## Fe2Yb [P63/mmc]
PBEsol+SOC results
remark: 4f moments left out
DOS near E_F (about ±0.4 eV): 1.225 states/eV per atom
max. atomic spin moment m_s: 1.745 Bohr magnetons
max. abs. orbital moment on a single atom: 0.043 Bohr magnetons

## ordered In0.75Al0.25Sb [P-1], neutral H interstitial, 32-atom cell
WC results
DOS near E_F (about ±0.4 eV): 0.537 states/eV per atom

## GaNi4Sc [Cmmm], neutral Sc-site vacancy, 36-atom cell
HISS results
DOS near E_F (about ±0.4 eV): 0.380 states/eV per atom

## Hg3Pd6Mg3La2Sr [F222]
mBEEF results
DOS near E_F (about ±0.4 eV): 0.471 states/eV per atom